Computed values

Q: What does ωB97M-V//ωB97X-D3(BJ) give for the dissociative attachment of a free electron to TiH2Cl (gas phase, products TiHCl⁻ and H) (remark: not checked against measurements; a ground state's spin is unsure)?
A: The 0 K thermochemical limit for the reaction is 1.58 eV.

Task: estimate the ωB97M-V//ωB97X-D3(BJ) result for the gas-phase reaction e + PbO2 → PbO + O⁺ + 2e (remark: not checked against measurements).
Answer: 0 K thermochemical limit for the reaction 15.37 eV

Task: estimate the ωB97M-V//ωB97X-D3(BJ) result for the gas-phase dipolar dissociation e⁻ + CF3SF5 → SF4CF3⁺ (ion–neutral complex) + F⁻ + e⁻ (parent molecule: trifluoromethylsulfur pentafluoride) (remark: not checked against measurements).
Answer: 0 K thermochemical limit for the reaction 7.56 eV

Q: What does r2SCAN-D4//ωB97X-D3(BJ) give for dissociative electron attachment to gas-phase CF3CH=CF2 giving F⁻ + CF3CHCF (parent molecule: 1,1,3,3,3-pentafluoropropene) (remark: not checked against measurements)?
A: The 0 K thermochemical limit for the reaction is 2.09 eV.

Task: estimate the B2GP-PLYP-D3(BJ)//ωB97X-D3(BJ) result for the gas-phase dissociative electron attachment e⁻ + AlHEt2 → AlEt2 + H⁻ (remark: not checked against measurements).
Answer: 0 K thermochemical limit for the reaction 3.00 eV

Task: estimate the CCSD(T)//ωB97X-D3(BJ) result for the gas-phase dissociative electron attachment e⁻ + SiH(OMe)2 → Si(OMe)2 + H⁻ (remark: not checked against measurements).
Answer: 0 K thermochemical limit for the reaction 0.96 eV

Task: estimate the CCSD(T)//ωB97X-D3(BJ) result for the gas-phase dissociative electron attachment e⁻ + MgCl(NMe2) → MgCl + NMe2⁻ (remark: not checked against measurements).
Answer: 0 K thermochemical limit for the reaction 2.43 eV

Q: What does B2GP-PLYP-D3(BJ)//ωB97X-D3(BJ) give for the gas-phase dissociative ionization e⁻ + ZrCl3(acac) → ZrCl3⁺ + acac + 2 e⁻ (acac: acetylacetonato) (remark: not checked against measurements)?
A: The 0 K thermochemical limit for the reaction is 13.20 eV.

Task: estimate the PBE0-D3(BJ)//ωB97X-D3(BJ) result for the gas-phase dissociative electron attachment e⁻ + La(vinyl)Cl2 → La(vinyl)Cl⁻ (rearranged) + Cl (remark: not checked against measurements).
Answer: 0 K thermochemical limit for the reaction 4.48 eV

Task: estimate the B2GP-PLYP-D3(BJ)//ωB97X-D3(BJ) result for the gas-phase dissociative electron attachment e⁻ + W(NtBu)2(NMe2) → W(NtBu)2 + NMe2⁻ (remark: not checked against measurements).
Answer: 0 K thermochemical limit for the reaction 3.55 eV

Task: estimate the PBE0-D3(BJ)//ωB97X-D3(BJ) result for the gas-phase dissociative electron attachment e⁻ + SiH2(iBu) → SiH2 + iBu⁻ (remark: not checked against measurements).
Answer: 0 K thermochemical limit for the reaction 2.85 eV

Q: What does CCSD(T)//ωB97X-D3(BJ) give for the gas-phase DEA reaction TeO2(OH)2 + e⁻ → TeO(OH)2 + O⁻ (remark: not checked against measurements)?
A: The 0 K thermochemical limit for the reaction is 0.88 eV.

Q: What does CCSD(T)//ωB97X-D3(BJ) give for the gas-phase ion-pair dissociation e⁻ + ClF5 → ClF4⁺ + F⁻ + e⁻ (remark: not checked against measurements)?
A: The 0 K thermochemical limit for the reaction is 9.42 eV.

Q: What does CCSD(T)//ωB97X-D3(BJ) give for the gas-phase dissociative ionization e⁻ + Al(OEt)2 → Al(OEt)⁺ + OEt + 2 e⁻ (remark: not checked against measurements; a structure keeps a stray imaginary mode)?
A: The 0 K thermochemical limit for the reaction is 11.38 eV.

Q: What does CCSD(T)//ωB97X-D3(BJ) give for the gas-phase dissociative electron attachment e⁻ + InMe2(iPr) → InMe2⁻ + iPr (remark: not checked against measurements)?
A: The 0 K thermochemical limit for the reaction is 1.03 eV.

Task: estimate the B2GP-PLYP-D3(BJ)//ωB97X-D3(BJ) result for the gas-phase dissociative electron attachment e⁻ + YOCl → YO⁻ + Cl (remark: not checked against measurements).
Answer: 0 K thermochemical limit for the reaction 3.42 eV

Task: estimate the CCSD(T)//ωB97X-D3(BJ) result for the gas-phase ion-pair formation e⁻ + GaMe(NH2)2 → GaMe(NH2)⁺ + NH2⁻ + e⁻ (remark: not checked against measurements).
Answer: 0 K thermochemical limit for the reaction 9.53 eV

Task: estimate the r2SCAN-D4//ωB97X-D3(BJ) result for the gas-phase ion-pair formation e⁻ + GaMe2(hfac) → GaMe2⁺ + hfac⁻ + e⁻ (hfac: hexafluoroacetylacetonato) (remark: not checked against measurements).
Answer: 0 K thermochemical limit for the reaction 6.83 eV

Q: What does CCSD(T)//ωB97X-D3(BJ) give for the gas-phase ion-pair dissociation e⁻ + CFClI → CFI⁺ + Cl⁻ + e⁻ (remark: not checked against measurements)?
A: The 0 K thermochemical limit for the reaction is 8.41 eV.

Q: What does B2GP-PLYP-D3(BJ)//ωB97X-D3(BJ) give for the gas-phase dissociative electron attachment e⁻ + HNsBu2 → CH3CH2CH(CH3)NH + CH3CHCH2CH3⁻ (parent molecule: di-sec-butylamine) (remark: not checked against measurements)?
A: The 0 K thermochemical limit for the reaction is 3.58 eV.

Task: estimate the ωB97M-V//ωB97X-D3(BJ) result for the gas-phase dissociative electron attachment e⁻ + AlCl2(NiPr2) → AlCl(NiPr2)⁻ + Cl (remark: not checked against measurements).
Answer: 0 K thermochemical limit for the reaction 3.37 eV

Task: estimate the r2SCAN-D4//ωB97X-D3(BJ) result for the gas-phase dissociative ionization e⁻ + Fe(C2Me2)(CO)3 → Fe(C2Me2)(CO)2 + CO⁺ + 2 e⁻ (C2Me2: 2-butyne) (remark: not checked against measurements; the double hybrid and the other functionals disagree).
Answer: 0 K thermochemical limit for the reaction 15.72 eV

Q: What does CCSD(T)//ωB97X-D3(BJ) give for dissociative electron attachment to gas-phase InCl3(PH3) producing InCl3⁻ and PH3 (remark: not checked against measurements)?
A: The 0 K thermochemical limit for the reaction is -1.72 eV.

Task: estimate the PBE0-D3(BJ)//ωB97X-D3(BJ) result for the gas-phase dissociative ionization e⁻ + SnFCl2 → SnCl2 + F⁺ + 2 e⁻ (remark: not checked against measurements).
Answer: 0 K thermochemical limit for the reaction 20.27 eV

Task: estimate the PBE0-D3(BJ)//ωB97X-D3(BJ) result for dissociative ionization of gaseous ZnCl(OSiH3) by electron impact to give ZnCl, rearranged SiH3O⁺ and 2 outgoing electrons (remark: not checked against measurements).
Answer: 0 K thermochemical limit for the reaction 10.46 eV

Q: What does B2GP-PLYP-D3(BJ)//ωB97X-D3(BJ) give for the gas-phase dissociative electron attachment e⁻ + Al(CH2Ph)Cl2 → AlCl2 + CH2Ph⁻ (remark: not checked against measurements)?
A: The 0 K thermochemical limit for the reaction is 2.16 eV.

Q: What does ωB97M-V//ωB97X-D3(BJ) give for the gas-phase reaction e + WHCl2 → WCl2 + H⁺ + 2e (remark: not checked against measurements; a ground state's spin is unsure)?
A: The 0 K thermochemical limit for the reaction is 16.46 eV.

Q: What does PBE0-D3(BJ)//ωB97X-D3(BJ) give for the gas-phase dissociative electron attachment e⁻ + SnMe2(tBu) → SnMe2 + tBu⁻ (remark: not checked against measurements)?
A: The 0 K thermochemical limit for the reaction is 1.47 eV.

Task: estimate the B2GP-PLYP-D3(BJ)//ωB97X-D3(BJ) result for the gas-phase dissociative ionization e⁻ + HNEt2 → NEt2 + H⁺ + 2 e⁻ (parent molecule: diethylamine) (remark: this method's mean absolute error is over its lab check's limit).
Answer: 0 K thermochemical limit for the reaction 17.45 eV

Q: What does B2GP-PLYP-D3(BJ)//ωB97X-D3(BJ) give for the EI fragmentation CF3CH2CH3 + e⁻ → [CH3]⁺ + CF3CH2 + 2e⁻ (gas phase) (parent molecule: 1,1,1-trifluoropropane) (remark: this method's mean absolute error is over its lab check's limit)?
A: The 0 K thermochemical limit for the reaction is 13.65 eV.

Q: What does PBE0-D3(BJ)//ωB97X-D3(BJ) give for the gas-phase reaction e + SnH2(OH) → SnH(OH) + H⁺ + 2e (remark: not checked against measurements)?
A: The 0 K thermochemical limit for the reaction is 15.14 eV.

Task: estimate the CCSD(T)//ωB97X-D3(BJ) result for the gas-phase dissociative ionization e⁻ + SnMe2I → SnMeI⁺ + CH3 + 2 e⁻ (remark: not checked against measurements).
Answer: 0 K thermochemical limit for the reaction 9.66 eV